AgZr (P-3m1, no. 164) by HSE (remark: doubtful: it relaxed to a cell whose proportions differ from the given one's by over 8%) => calculated bandgap energy 0.00 eV
VWB2 (Amm2, no. 38), under an applied pressure of 10 GPa by AM05 => atomic volume 9.3 Å³ per atom
Pb2IrO3 (Immm, no. 71) by HSEsol => lowest Γ-point phonon frequency excluding acoustic modes (imaginary reported as negative) -127.8 1/cm
Ga2AsPSe6Te2 (P1) by LDA (remark: doubtful: it includes the strain energy of another functional's geometry) => mixing energy relative to GaPSe3Te and GaAsSe3Te in the P1 structure 14.89 meV/atom
CaInAlGe2 (P3m1) by HSE12s+SOC => calculated bandgap energy 0.00 eV
Ca4O4Br3Cl (Cm, no. 8) by r2SCAN+D3(BJ) => enthalpy of formation -2.37 eV atom⁻¹
Pb3SnSeTe3 (P4/mmm, no. 123), biaxially strained by +3% in the (001) plane, cell otherwise fixed by SCAN (remark: doubtful: the gap is so narrow that the bands may be crossed or inverted) => calculated minimum direct energy gap 0.116 eV
BSiAsN4 (R3), on the lattice of BSiPN4 by DD-RSH-CAM => calculated minimum direct energy gap 7.804 eV
AgHg2InS4 (I-42m, no. 121), [001] axis strained uniaxially by +1% by r2SCANh => calculated bandgap energy 0.85 eV
Cs2CuCl (Cmcm, no. 63), in the Cs2AgCl lattice by GGA-PBEsol (remark: without LO-TO splitting) => ω_max(Γ) 152 1/cm
NaScGeO4 (I-4, no. 82) by SevenNet-l3i5 (machine-learned potential) (remark: without LO-TO splitting) => ω_max(Γ) 789 1/cm
TiV3 (P4/mmm) by GGA-PBEsol (remark: without LO-TO splitting) => ω_max(Γ) 263 1/cm
YZn2Ga2 (I4/mmm, no. 139), under an applied pressure of 1.5 GPa by SevenNet-l3i5 (machine-learned potential) => atomic volume 18.3 Å³ per atom
MgTlAs (P4/nmm, no. 129) by GGA-PBEsol => enthalpy of formation -0.31 eV atom⁻¹
SbScS2Te (Cm) by r2SCAN+D3(BJ)-ATM => hole eff. mass (directional harmonic avg.) 0.404 m₀
Au5InF8 (I-4, no. 82), in the Ag5InF8 lattice by GGA-PBEsol => near-Fermi-level density of states (DOS, window half-width ≈ 0.4 eV) 0.414 states/eV per atom